Calculated properties

tin cadmium selenide Sn₄CdSe₅ (I4/m, No. 87)
functional: DFT-r2SCAN
E_form: -0.44 eV per atom

A15 Ta
functional: BEEF-vdW
mean density of states in a window of roughly ±0.2 eV centred on EF: 0.937 states/eV per atom

ordered Mg₀.₈Hg₀.₂S₀.₂Se₀.₈ (R3m, No. 160)
functional: PET-OMat-S (machine-learned potential)
volume per atom: 26.9 Å³/atom

Cd3ZnS2Te2 (Pmm2)
functional: DFT-PBEsol
remark: without LO-TO splitting
highest-frequency Γ mode without LO–TO splitting: 264 1/cm

Bi₂O₂S (Pnnm, No. 58), at 16 GPa
functional: DFT-HSE06
computed electronic band gap: 1.50 eV

POFCl₂ (P2₁/c, No. 14), at 4 GPa
functional: GW (G₀W₀@HSE06)
computed Eg (direct): 9.340 eV

ordered GeS₀.₂Se₀.₄Te₀.₄ (R3m, No. 160)
functional: DFT-PBEsol
softest optical mode frequency at q = 0 (negative if unstable): 42.47 1/cm
κl,avg (300 K): 1.125 W/(m·K)
phonon thermal conductivity κph in the plane normal to c at 300 K: 1.251 W/(m·K)
lattice thermal conductivity parallel to c (300 K): 0.873 W/(m·K)
isotropic average of the lattice thermal conductivity tensor at 300 K in the absence of isotopic disorder: 1.129 W/(m·K)

MgBa₂S₂I₂ (I4/mmm, No. 139)
functional: DFT-PBEsol
E_form: -1.94 eV per atom

intermetallic BaMgZn₂Ga₂ (P3̄m1, No. 164)
functional: DFT-r2SCAN
mean density of states in a window of roughly ±0.2 eV centred on EF: 0.420 states/eV per atom
Drude plasma energy ħω_p averaged over directions: 4.639 eV
bare in-plane plasma frequency ωp,ab: 4.947 eV
c-axis unscreened plasma energy: 3.950 eV
ρ × λ (directional average): 15.64 10⁻¹⁶ Ω m²
resistivity–mean free path product in the basal plane: 14.24 10⁻¹⁶ Ω m²

Ir₃CoSb₄TeSe₃ (R3, No. 146)
functional: DFT-HSE06
computed electronic band gap: 1.35 eV

intermetallic Hf₂MoCu (P4/mmm, No. 123), in the unit cell of Hf₂MoPt
functional: DFT-r2SCAN
phonon-induced electrical resistivity parallel to the basal plane at 300 K: 29.54 micro-ohm cm
phonon-limited electrical resistivity ρc at 300 K: 26.90 micro-ohm cm
electron-phonon coupling strength λ: 0.654
electronic mean free path at T = 300 K: 3.591 nm

LiNbO3-type TiZnO₃ (R3c, No. 161), [11̄00] axis strained uniaxially by +0.8%
functional: DFT-PBEsol
softest optical mode frequency at q = 0 (negative if unstable): 121.3 1/cm
average high-frequency dielectric constant: 6.168
mean long-wavelength refractive index: 2.484

lutetium lead fluoride Lu₂PbF₂ (R3̄m, No. 166)
functional: rVV10
softest optical mode frequency at q = 0 (negative if unstable): 28.93 1/cm

Ni2In-type Fe₂Ge
functional: PET-OMat-S (machine-learned potential)
remark: without LO-TO splitting
highest-frequency Γ mode without LO–TO splitting: 266 1/cm

Be4SO3 (Amm2), -1% biaxial strain in the (001) plane
functional: DFT-PBEsol
remark: without LO-TO splitting
highest-frequency Γ mode without LO–TO splitting: 910 1/cm

intermetallic Ti₂W (C2/m, No. 12)
functional: r2SCAN+SOC
mean density of states in a window of roughly ±0.2 eV centred on EF: 1.383 states/eV per atom

Ba3Se2Te (P-3m1)
functional: DFT-HSE06
computed electronic band gap: 2.46 eV

cadmium lead sulfide CdPb₂S₃ (Immm, No. 71), (001) biaxial strain, ε = +1.6%
functional: DFT-r2SCAN
longest S bond length in the first coordination shell: 3.056 Å
ε⊥ (normal to the (001) plane): -1.222 %

MgZn2SeTe2 (P3m1)
functional: PET-OMat-S+D3(BJ) (machine-learned potential)
softest optical mode frequency at q = 0 (negative if unstable): 31.93 1/cm

francium copper fluoride Fr₂CuF₅ (P4/mmm, No. 123)
functional: DFT-HSE06
VRH shear modulus G: 13.24 GPa
Hill Young's modulus EH: 33.50 GPa
elastic tensor component C11: 40.40 GPa
elastic tensor component C12: 6.57 GPa
elastic tensor component C13: 14.98 GPa
elastic tensor component C33: 72.33 GPa

3R-InCuO₂, [112̄0] axis strained uniaxially by +0.75%
functional: DFT-PBEsol
softest optical mode frequency at q = 0 (negative if unstable): 125.1 1/cm

intermetallic Ti₂Cr (Cmcm, No. 63), at 8 GPa
functional: vdW-DF3-opt1
mean density of states in a window of roughly ±0.2 eV centred on EF: 1.376 states/eV per atom

2H-WS₂, shear strain of +3.38% between the [112̄0] and [0001] directions
functional: BEEF-vdW
softest optical mode frequency at q = 0 (negative if unstable): 12.57 1/cm

hafnium copper silicide HfCuSi₂ (P4/nmm, No. 129)
functional: r2SCAN+SOC
volume per atom: 15.0 Å³/atom

K2LiInBr2Cl4 (P1)
functional: DFT-r2SCAN
computed Eg (direct): 3.823 eV

TiIrBi (F-43m), at 2 GPa
functional: PBEsol+DMFT
maximum PM-phase persistent d-shell moment: 0.012 μ_B
maximum instantaneous local moment of a d shell: 1.574 μ_B

intermetallic AuZn₅ (P6̄2m, No. 189), (0001) biaxial strain, ε = -0.5%
functional: DFT-r2SCAN
ε⊥ (normal to the (0001) plane): 0.429 %

delafossite AlAgO₂ (R3̄m, No. 166), (101̄0) biaxial strain, ε = +0.75%
functional: PET-MAD-S 1.6 (machine-learned potential)
strain energy per atom: 1.584 meV atom⁻¹
average in-plane stress (tensile positive): 2.986 GPa

intermetallic TiTaNi (Fmmm, No. 69)
functional: EAM (force field)
volume per atom: 15.3 Å³/atom

cesium potassium gold chloride CsK₃AuCl₃ (Pm3̄m, No. 221)
functional: BEEF-vdW
VRH shear modulus G: 7.01 GPa
Hill Young's modulus EH: 17.91 GPa
elastic tensor component C11: 31.00 GPa
elastic tensor component C12: 4.65 GPa
elastic tensor component C44: 4.47 GPa
Γ-point frequency of the computational cell's topmost phonon branch: 143.9 1/cm

intermetallic MoGa₃ (Pm3̄m, No. 221)
functional: DFT-r2SCAN
E_form: 0.13 eV per atom

Hf6N2O (P-31m), on the lattice of Ti6N2O
functional: r2SCAN+rVV10
mean density of states in a window of roughly ±0.2 eV centred on EF: 0.560 states/eV per atom